Calculated properties

## InClBr2 (C2), sheet, 2 layers
r²SCAN+D3(BJ) results
electron affinity: 4.17 eV

## Sr2MnO3Cl(100) surface (P4/nmm), thickness t = 5.8 Å
r²SCAN+rVV10 results
electron affinity: 3.25 eV

## ScAsSe(001) surface (Pnma), thickness t = 9.0 Å
DFT-PBEsol results
electron affinity: 4.33 eV

## Ca2ZrO4(100) surface (Pbam), thickness t = 14.2 Å
DFT (r2SCAN) results
electron affinity: 2.87 eV

## CuGaOS (P21/c), (001) surface, 14.7 Å film
DFT (r2SCAN) results
electron affinity: 4.01 eV

## K2AuCoO4(010) surface (Amm2), thickness t = 8.8 Å
DFT (r2SCAN) results
electron affinity: 2.54 eV

## HoVO4 (I41/amd), (110) surface, 10.0 Å film
hybrid DFT (HSE06) results
electron affinity: 4.41 eV

## AsP, As-site Ge in a sheet, x_Ge = 6.25%
hybrid DFT (HSE06) results
electron affinity: 4.62 eV